Computed values

Ti2In (Cmcm, #63), Mg dopant on an In site, sublattice concentration 1/12 by r2SCAN meta-GGA → average DOS within approximately ±0.4 eV of the Fermi level 1.014 states/eV per atom
NbVGe2Sb2 (P4mm, #99), Sc dopant on a Nb site, sublattice concentration 1/4 by r2SCAN+SOC → average DOS within approximately ±0.4 eV of the Fermi level 0.342 states/eV per atom
ZnCrPO5 (P-1), neutral Li interstitial, 32-atom cell by r2SCAN meta-GGA → maximum host-atom displacement Δr_max 1.584 Å
AsP, Zn dopant on an As site in a sheet, sublattice concentration 1/16 by DFT (PBEsol) → energy of substitution 0.99 eV